Q: What does DFT (PBE) give for Ti3SiO8 (space group Immm, orthorhombic) (remark: doubtful: it includes the strain energy of another functional's geometry)?
A: The enthalpy of mixing ΔH_mix from the P42/mnm end members TiO2 and SiO2 is 39.89 meV atom⁻¹.